PBEsol predicts that half-Heusler LiInGe (space group F-43m) has a bulk modulus of 48 GPa. MACE-MPA-0 (machine-learned potential) predicts that Na2CdGeS4 (space group I-4) has a bulk modulus of 28 GPa. PET-OMAD-S (machine-learned potential) predicts that Ag2GaScS4 (space group I-4) has a bulk modulus of 66 GPa. PBEsol predicts that AgBiSBr2 (space group Cmcm) has a bulk modulus of 46 GPa. PBEsol predicts that MoNiAs (space group P-62m) has a bulk modulus of 232 GPa. LDA gives CuAgHgSiTe4 (space group I-4) a bulk modulus of 56 GPa. PET-OMat-S (machine-learned potential) predicts that CaNi4GeP2 (space group P4/mmm) has a bulk modulus of 125 GPa. PET-OMat-S (machine-learned potential) gives CuRh3Al4 (space group Im-3m) a bulk modulus of 169 GPa.